Calculated properties

With r²SCAN+rVV10, we obtain for the reaction C2H5* → H* + C2H4(g) (β-hydride elimination; the group's β H atom goes to a surface Ga atom that is two bonds from its site) at the two atoms of one dimer (Ga-C2H5 and bare As) on otherwise clean GaAs(001)-c(4×4)α (the dimer is the middle one of its block, 1.28 nm² cell) a R(H-Ga) in the transition-state geometry, new bond of 1.62 Å, a d(C–H) at the TS (bond cleaved) of 1.91 Å, a TS bond length of the shorter of the two Ga–C bonds that are cleaved of 2.27 Å, a R(Ga-C) in the transition-state geometry, longer of the two bonds broken of 3.17 Å and a lower-bound estimate of the transition structure's imaginary frequency of 441 1/cm.